DFT results

compound & case & theory & remark & reaction energy (each species adsorbed separately) [eV] \\
\hline
reaction CCHCHCCHC* → CHCCHCHC* + C* on Rh(111) precovered with 4.0 CO per nm² & supercell area of 1.01 nm² & r2SCAN+rVV10//rev-vdW-DF2 & not checked against measurements; the slab's lower magnetic state isn't used & 0.20 \\
CCO* dissociation to C2* + O* at the (321) surface of molybdenum & - & optB88-vdW//rev-vdW-DF2 & not checked against measurements & -1.64 \\